Relaxed structures from a DFT study of the reaction Al(CH3)3* → Al(CH3)2* + CH3* on Al-terminated θ-CuAl2(001) precovered with 1.1 iPr-amd per nm²

They can include metastable forms and reference structures, such as a clean host or a free molecule. Learned potentials proposed many of the starting structures, and made any amorphous part.

A slab (Al80C16Cu30H34N4), relaxed in rev-vdW-DF2 with the first 60 atoms held:
164
Lattice="13.5152 0 0 0 13.5152 0 0 0 25" pbc="T T F"
Al 2.275 0.068 6
Al 5.474 0.428 6
Al 13.447 2.275 6
Al 3.131 2.635 6
Al 7.681 2.771 6
Al 10.88 3.131 6
Al 5.338 4.978 6
Al 8.537 5.338 6
Al 13.087 5.474 6
Al 2.771 5.834 6
Al 10.744 7.681 6
Al 0.428 8.041 6
Al 4.978 8.177 6
Al 8.177 8.537 6
Al 2.635 10.384 6
Al 5.834 10.744 6
Al 10.384 10.88 6
Al 0.068 11.24 6
Al 8.041 13.087 6
Al 11.24 13.447 6
Cu 0 0 7.218
Cu 9.461 1.352 7.218
Cu 5.406 2.703 7.218
Cu 1.352 4.055 7.218
Cu 10.812 5.406 7.218
Cu 6.758 6.758 7.218
Cu 2.703 8.109 7.218
Cu 12.164 9.461 7.218
Cu 8.109 10.812 7.218
Cu 4.055 12.164 7.218
Al 3.987 0.924 8.435
Al 7.186 1.284 8.435
Al 11.736 1.419 8.435
Al 1.419 1.779 8.435
Al 9.393 3.627 8.435
Al 12.591 3.987 8.435
Al 3.627 4.122 8.435
Al 6.826 4.482 8.435
Al 1.284 6.33 8.435
Al 4.482 6.69 8.435
Al 9.033 6.826 8.435
Al 12.232 7.186 8.435
Al 6.69 9.033 8.435
Al 9.889 9.393 8.435
Al 0.924 9.529 8.435
Al 4.122 9.889 8.435
Al 12.096 11.736 8.435
Al 1.779 12.096 8.435
Al 6.33 12.232 8.435
Al 9.529 12.591 8.435
Cu 0 0 9.653
Cu 9.461 1.352 9.653
Cu 5.406 2.703 9.653
Cu 1.352 4.055 9.653
Cu 10.812 5.406 9.653
Cu 6.758 6.758 9.653
Cu 2.703 8.109 9.653
Cu 12.164 9.461 9.653
Cu 8.109 10.812 9.653
Cu 4.055 12.164 9.653
Al 5.495 0.424 10.776
Al 13.399 2.26 10.787
Al 3.11 2.595 10.794
Al 7.702 2.809 10.794
Al 10.884 3.123 10.786
Al 5.306 4.994 10.81
Al 8.551 5.335 10.827
Al 13.072 5.493 10.819
Al 2.759 5.832 10.812
Al 10.773 7.682 10.844
Al 0.414 8.038 10.83
Al 4.978 8.189 10.81
Al 8.22 8.548 10.793
Al 2.58 10.376 10.773
Al 5.824 10.723 10.8
Al 10.397 10.941 10.76
Al 0.056 11.229 10.784
Al 8.061 13.099 10.847
Al 2.245 0.041 10.865
Al 11.23 13.468 10.866
Cu 9.458 1.346 12.126
Cu 5.385 2.739 12.107
Cu 1.294 4.026 12.124
Cu 6.752 6.764 12.13
Cu 2.653 8.118 12.132
Cu 12.178 9.441 12.113
Cu 3.977 12.143 12.133
Cu 10.853 5.449 12.177
Cu 8.11 10.894 12.151
Cu 13.474 13.504 12.158
Al 7.141 1.297 13.031
Al 1.473 1.746 13.049
Al 12.468 3.682 13.017
Al 1.106 6.329 12.981
Al 9.053 6.986 13.003
Al 4.176 9.854 13.032
Al 11.935 11.722 13.005
Al 1.622 11.751 13.013
Al 6.268 12.34 12.997
Al 3.972 0.935 13.082
Al 9.424 3.62 13.116
Al 3.589 4.16 13.074
Al 6.922 4.46 13.058
Al 4.444 6.643 13.066
Al 6.68 9.061 13.079
Al 9.895 9.495 13.082
Al 11.552 1.148 13.448
Al 12.122 7.287 13.389
Al 9.425 12.68 13.39
Al 0.748 9.22 13.454
H 13.409 1.055 15.097
H 2.635 9.114 15.075
H 10.453 6.397 15.178
H 7.548 12.126 15.165
N 11.436 0.59 15.33
N 12.139 7.533 15.338
N 0.658 8.682 15.339
N 9.37 13.022 15.325
H 7.119 0.893 15.949
C 10.42 0.012 15.993
C 12.752 0.868 15.973
C 11.01 6.845 16.025
C 13.177 8.066 16.002
H 9.673 8.542 15.963
C 1.991 8.935 15.962
C 8.158 12.501 16.012
H 2.447 6.807 16.075
H 13.237 12.269 16.098
H 12.354 2.98 16.171
H 1.74 11.076 16.155
H 9.12 10.601 16.446
H 12.269 5.128 16.469
C 2.639 7.727 16.648
C 7.292 0.07 16.659
C 10.013 7.793 16.692
H 3.729 7.879 16.672
C 13.408 13.192 16.675
H 0.98 13.363 16.718
C 12.799 2.173 16.77
C 2.09 10.233 16.767
H 10.56 4.928 16.913
C 11.398 5.643 16.898
C 8.369 11.265 16.897
H 6.311 13.159 16.921
H 0.333 2.439 16.974
H 9.129 7.223 17.021
H 3.146 10.418 17.023
H 7.423 10.705 16.961
C 13.254 7.939 17.506
C 10.491 13.382 17.495
H 7.724 0.497 17.575
H 10.417 8.319 17.568
H 12.27 2.129 17.733
H 2.307 7.576 17.683
H 1.515 10.224 17.704
H 13.059 13.034 17.704
H 0.139 6.956 17.791
H 10.85 12.375 17.757
H 11.166 0.598 17.941
H 11.625 5.908 17.939
H 0.382 8.707 17.937
H 8.683 11.502 17.922
H 12.263 8.035 17.957
H 9.507 13.509 17.951
